bixbyite In2O3, C-on-O substitution (CO), charge +3, spin 1/2, about C1 symmetry, nucleus: In with 5 O at 2.11 to 2.18 Å, 3.32 Å from the atom with the most spin / PBEsol on HSE06 geometries (remark: this charge is never the stable one; the isotropic part lacks core polarization) / indium-115 isotropic HFC constant 807 MHz / anisotropic ¹¹⁵In hyperfine interaction constant b (A∥ = a + 2b) 20.9 MHz